First-principles data

We ran DFT (r2SCAN) on a substitutional F impurity at the O site in α-Al2O3 (charge -1, atom: O with 3 Al at 1.81 to 1.85 Å and 1 F at 2.23 Å, 2.2 Å from the defect) and found that its ground-state Bader charge of O is -1.65 e and its shift in the QTAIM atomic charge of O from its value in the defect-free crystal is 0.02 e.
We ran DFT (r2SCAN) on a substitutional Fe impurity at the Sr site in cubic perovskite TiSrO3 and found that its minimum Fe–O interatomic distance in charge state +2 is 1.87 Å, its Fe dopant offset from the lattice site at q = +2 is 1.07 Å, its minimum Fe–O interatomic distance in charge state +1 is 1.97 Å, its Fe dopant offset from the lattice site at q = +1 is 1.01 Å, its minimum Fe–O interatomic distance in charge state 0 is 2.07 Å and its Fe dopant offset from the lattice site at q = 0 is 0.96 Å.
When tetragonal (P42/nmc) ZrO2 with Nd on 12.5% of the cation sites and compensating vacancies on 3.12% of the O sites (stress-free, one quasi-random Zr28Nd4O62 cell) is calculated with DFT (PBEsol) (remark: the same calculation in r2SCAN+rVV10 missed its lab check; the polar phase is strongly distorted), the total energy difference with respect to the polar Pca2_1 polymorph is -28.7 meV per formula unit.
When the reaction WF5* + H2 → WHF4* + HF on CH3-terminated a-SiO2 (a proxy for SiOCH, with Si-CH3 and OH coverages of 2.8 and 1.4 nm⁻², respectively) holding the species formed in O-H* + WF6 → O-WF5* + HF (supercell area of 1.45 nm²) is calculated with rev-vdW-DF2//r²SCAN+rVV10 (remark: not checked against measurements; one patch of a glass that a learned potential made; the slab may have a lower form), the activation barrier relative to the adsorbed state is 1.78 eV, the E_TS relative to the separated reactants is 1.68 eV, the adsorbed-product state energy with respect to the isolated reactants is 1.37 eV, the overall reaction energy, separated reactants to separated products is 1.61 eV and the energy of desorption of the volatile product is 0.24 eV.
When a lone Au adatom on free-standing phosphorene-like (puckered) monolayer SnSe is calculated with hybrid DFT (HSE06) (remark: not checked against measurements), the E_form (neutral, fcc Au reference) is 1.62 eV.
When a H–Ge defect pair (H_i–Ge_Si) in Si (charge 0, spin 1/2, about C3v symmetry, nucleus: H with 1 Si at 1.58 Å and 1 Ge at 1.71 Å, part of the defect, 1.71 Å from the atom with the most spin) is calculated with hybrid DFT (HSE06) (remark: this charge is never the stable one; probably depends on the cell's size), the eigenvalue of A(¹H) closest to zero is -20.5 MHz, the median-magnitude eigenvalue of A(¹H) is -49.9 MHz and the ¹H principal hyperfine coupling constant (largest in magnitude) is -49.9 MHz.
When an In atom (with a share of the trapped electrons; neighbours O at 2.10, 2.14 and 2.26 Å; nearest metal Zn at 2.76 Å; 4.51 Å from the defect) at an O vacancy holding one H (charge -1; as H on metal; the missing O was bonded to 2 Ga and 1 Zn; nearest metals Ga at 1.7 Å, Ga at 1.9 Å, Zn at 2.4 Å, Ga at 2.6 Å and Ga at 3.7 Å) in amorphous In-Ga-Zn oxide (In:Ga:Zn = 2:1:1) is calculated with DFT (r2SCAN) (remark: a learned potential made the glass; the structure isn't a minimum in HSE06; metals trap two of the electrons, and in HSE06 such forms are almost never as stable as charge +1), the defect-induced increase in the s-electron population of the atom's sphere is 0.17.
When the reaction Mo(CH2CHCH2)Cp(CO)2(g) + 3 H2(g) → Mo(s) + 4 C2H4(g) + 2 CO(g) is calculated with rev-vdW-DF2 (remark: this method missed its lab check, putting depositions too far uphill), the E_elec(products) − E_elec(reactants) is 2.43 eV, the reaction Gibbs energy at 200 °C with all gaseous species at partial pressures of 1 bar is 0.68 eV, the reaction Gibbs energy at 300 °C with all gaseous species at partial pressures of 1 bar is 0.26 eV and the reaction Gibbs energy at 400 °C with all gaseous species at partial pressures of 1 bar is -0.13 eV.
We ran DFT (PBEsol) on the step along [010] on the Al-ended (100) surface of RuAl [Pm-3m] (unreconstructed, one layer high, from the vicinal (301) surface with terraces 8.9 Å wide, second lowest-energy edge termination in PBEsol at midway chemical potentials, whose least coordinated atom is Al with 8 neighbours, with 0.5 fewer Al atoms per period than the crystal and its terraces would have, for the Al atom with 11 neighbours within 3.09 Å) and found that its displacement Δz from the ideal bulk site along the outward normal of the vicinal surface is -0.04 Å and its mean bond strain with respect to the bulk crystal is -0.8 %.
When mode I cleavage on (01-12) in SiC [P63mc] (4H polytype, cut dividing one atomic layer between the two surfaces, both C-terminated) is calculated with DFT (r2SCAN) (remark: not checked against measurements; may depend on the slab's thickness), the work of cleavage into two relaxed (1×1) surfaces is 6.89 J m-2.
We ran HSE06 (relaxed in HSE06) + transition-state theory with r²SCAN prefactors on amorphous indium gallium oxide (In:Ga = 2:1 in atomic ratio) with interstitial hydrogen (180-atom cell, configuration 7) (remark: a learned potential made the glass; the activation energy is too high, to judge by measurements) and found that its log10(D [cm²/s]) (q = +1, T = 100 °C) is -20.0, its log10(D [cm²/s]) (q = +1, T = 200 °C) is -15.9, its log10(D [cm²/s]) (q = +1, T = 300 °C) is -13.4 and its log10(D [cm²/s]) (q = +1, T = 400 °C) is -11.6.
We ran DFT (PBEsol) on Si-vacancy-assisted migration of Si-site Ge in CaF2-type NiSi2 (path: the lowest for long-range travel) (remark: not checked against measurements) and found that its activation energy for migration is 1.28 eV, its volume of migration, defined as +∂E_m/∂p is 2.4 Å³, its strain derivative of the migration barrier for biaxial strain in the (001) plane (tensile positive), minimum over orientations is -33 meV/%, its highest slope of migration energy vs. tensile biaxial strain in the (001) plane among hop orientations is 8 meV/%, its min. dE_m/dε over orientations (uniaxial stress ∥ [100], tensile ε > 0) is -17 meV/% and its max. dE_m/dε over orientations (uniaxial stress ∥ [100], tensile ε > 0) is 7 meV/%.